crystal	symmetry	case	method	remark	¹⁷⁷Hf Fermi contact hyperfine interaction [MHz]	dipolar ¹⁷⁷Hf hyperfine coupling constant T (A∥ = a_iso + 2T) [MHz]
monoclinic HfO2	P21/c	point defect Co_Hf, charge -1, spin 2, about C1 symmetry, nucleus: Hf with 7 O at 2.04 to 2.26 Å, 3.81 Å from the atom with the most spin	DD-PBE0 on HSE06 geometries	hardly checked against measurements for such a metal; the isotropic part lacks core polarization	6.34	0.54